formula & symmetry & case & functional & remark & result \\
\hline
LuSbO₄ & No. 88 & - & r2SCAN & doubtful: two programs disagree under PBEsol; without LO-TO splitting & highest Γ-point phonon frequency 740 cm^-1 \\
Zr5Li & P4/mmm & - & MS-PBEl & - & DOS within ~0.2 eV of EF 1.136 states/eV per atom \\
TiZrCrMo₃ & No. 160 & - & HISS & - & calculated energy gap 0.00 eV \\
Li₂MgCl₄ & No. 65 & - & r2SCAN+D3(BJ) & - & hole conductivity effective mass (directional harmonic mean) 1.358 m_0 \\
HgScAu₂Si₂ & No. 187 & - & r2SCAN & - & lowest q = 0 optical phonon frequency ν_opt (minus sign if imaginary) 58.30 cm^-1 \\
ZrIr₂As₂ & No. 139 & on the lattice of ZrCo2As2 & PBEsol+SOC & - & DOS within ~0.2 eV of EF 0.655 states/eV per atom \\
NaLi₃Sr₂Se₄ & No. 8 & - & HSE06 & - & calculated energy gap 3.85 eV \\
Ta₄ZnPd₅ & No. 65 & - & PBEsol & - & Debye temperature from elastic constants 293.6 K \\